Compound  Space group  Case  Functional  Remark  Result
MnCoP  Pnma  -1.5% biaxial strain in the (100) plane, other dimensions held  PET-OMat-S (machine-learned potential)  -  strain energy 7.493 meV per atom; average in-plane stress (σ$_{xx}$ + σ$_{yy}$)/2 (tensile > 0) -7.270 GPa
SnCdSSe  P$\bar{6}$m2  under 4 GPa pressure  rev-vdW-DF2  -  volume 24.1 Å3/atom
CdZn$_2$S$_2$Se  I$\bar{4}$m2  uniaxial strain ∥ [100]: +1%  DFT (PBEsol)  -  lowest optical phonon frequency at Γ (imaginary shown as negative) 60.06 cm-1
ordered Ga$_{0.25}$Al$_{0.75}$Te  I$\bar{4}$2m  -  DFT (PBEsol)  -  volume 25.7 Å3/atom
1T-HfSe2  P-3m1  -  PBE+D3(BJ)  -  c$_{33}$ 46.56 GPa; c$_{44}$ 14.47 GPa
ordered W$_{0.6}$Mo$_{0.4}$  Fmmm  under biaxial strain of -3% in the (001) plane, other dimensions fixed  DFT (PBEsol)  doubtful  strain energy 68.53 meV per atom
1T-SnSSe  -  -0.8% (0001) biaxial strain  HSE06@PBE  -  calculated minimum direct band gap 2.079 eV
Zr2NbV2Re  C2/m  +3% biaxial strain in the (010) plane, other dimensions held  DFT (PBEsol)  -  mean nearest-neighbour distance 2.809 angstrom; minimum first-shell coordination distance d$_{min}$ of Re 2.658 angstrom; largest Re–ligand distance in the first coordination shell 2.706 angstrom
CsKTe  F-43m  -  DFT (PBEsol)  doubtful  harmonic mean of the directional hole effective masses 1.952 m_e
B$_4$SbN$_3$  P$\bar{4}$3m  -  DFT (PBE)  -  volume 8.9 Å3/atom
fluorite-type nickel disilicide  -  under 8 GPa pressure  DFT (PBEsol)  -  DOS within ~0.2 eV of E$_F$ 0.290 states/eV per atom; mean Fermi speed 6.346 10⁵ m/s
LiAg3Cl2Br2  P4mm  -  PET-OMAD-S (machine-learned potential)  -  E$_f$ -0.73 eV atom⁻¹
Pb2SSe  Pmm2  -  DFT (PBE)  without LO-TO splitting  highest Γ-point phonon frequency 106 cm-1
chromium(III) chloride  -  2D sheet  DFT (PBE)  -  calculated band gap E$_g$ 1.77 eV
ordered HfS$_{0.75}$Te$_{0.75}$Se$_{0.5}$  -  2D sheet, in-plane ε$_{xx}$ = ε$_{yy}$ = +1%  DFT (PBE)  -  workfunction 4.92 eV
ordered WSe$_{1.5}$S$_{0.5}$  -  2D sheet, +2% uniaxial strain along the shortest lattice vector  PET-OMat-S (machine-learned potential)  -  strain energy 4.061 meV per atom; in-plane uniaxial stress (+ tensile, − compressive) 2.050 N/m